Calculated properties

At the PET-OMat-S (machine-learned potential) level, Nb3FeCu (Fmmm) shows a V/N of 16.2 Å^3/atom.
At the GW (G0W0 from r2SCAN) level, a sheet of Hf3TiS8 shows a theoretical min. direct gap of 2.418 eV.
According to MACE-MPA-0 (machine-learned potential), CrMoW2 (P4/mmm) has a bulk elastic modulus of 352 GPa.
At the r²SCAN level, Cr3V2 (I4/mmm) (-1% biaxial strain in the (001) plane) shows a lattice strain Δd/d0 of the (001) planes of 0.662 %.
At the PET-MAD-S 1.6 (machine-learned potential) level, Sn4Ge4SeSTe6 (P-1) shows a V/N of 28.2 Å^3/atom.
According to HSE06+D3, COSe (R3m) (at 1 GPa) has a cell parameter a of 6.233 Å, a c-axis lattice parameter of 5.892 Å, a ρ_calc of 2.688 g/cm³, a mean distance to the closest neighbouring atom of 1.339 Å, a shortest C–neighbor distance in the first coordination shell of 1.159 Å and a longest C bond length in the first coordination shell of 1.159 Å.
According to r2SCAN+rVV10, WSn2Se6 (P-6m2) has a ρ_calc of 6.606 g/cm³, a mean distance to the closest neighbouring atom of 2.672 Å, a cell parameter a of 3.604 Å, a c-axis lattice parameter of 20.01 Å and an average nearest-neighbor distance at the 6-coordinate Sn site of 2.705 Å.
At the r²SCAN level, Ca2CuO6W (C2/m) (on the lattice of Sr2CuWO6) shows a mean distance to the closest neighbouring atom of 2.021 Å and an average nearest-neighbor distance at the 7-coordinate Ca site of 2.540 Å.
According to LDA, Nb3SnO8 (P2) has a theoretical bandgap energy of 0.00 eV.
According to r²SCAN, AlAs2In2P (P3m1) (at 3 GPa) has a V/N of 24.6 Å^3/atom.
According to BLYP+D3(BJ), In4Ga2Se5S (P3m1) has a CBM effective mass of 0.12 m_0.
According to Stillinger-Weber (force field), Hg3S6Se2Zn5 (P3m1) (-0.8% biaxial strain in the (0001) plane) has a V/N of 22.1 Å^3/atom.
At the revTPSS level, In2Al6AsPSb6 (Cm) (-3% biaxial strain in the (001) plane) (remark: doubtful: the gap is so narrow that the bands may be crossed or inverted) shows a theoretical bandgap energy of 0.12 eV.
At the HISS level, YCrFeCoC (Pmmm) (-3% biaxial strain in the (001) plane) shows a theoretical bandgap energy of 0.00 eV.
According to GGA-PBEsol, BaMn4P4Y (P4/mmm) has a DOS near EF (about ±0.2 eV) of 0.777 states/eV per atom, a spin polarisation in the vicinity of the Fermi level of -29.25 %, a maximum local spin moment of 1.303 μB, a magnetocrystalline anisotropy energy E_MCA (positive favors an easy axis) of 0.083 meV atom⁻¹, a magnetocrystalline anisotropy constant K (K > 0 for an easy axis) of 0.839 MJ/m³ and an orbital moment of the most magnetic element of 0.013 μB.
According to MACE-MPA-0 (machine-learned potential), B20 MnSi (+1.5% uniaxial strain along [001]) has a strain energy of 2.433 meV atom⁻¹ and an applied uniaxial stress (σ > 0 for tension) of 4.364 GPa.